At the r2SCAN+rVV10 level, a surface Co atom (bonded to 9 Co, and to Si of the adsorbate; 0.1 Å below the adsorbate-free surface's top heavy atom) beside reacted Si(nPr)Cl3 (split into C3H7ClSi (on Co) and 2 × Cl (on Co)) on bare Co(0001) (coverage 1.19 per nm²) (remark: other products may be lower) shows a minimum bond distance r$_{min}$(Co–Co) of 2.35 Å, a length of the longest cobalt–cobalt bond of 2.53 Å and a surface–adsorbate Co–Si bond length of 2.15 Å.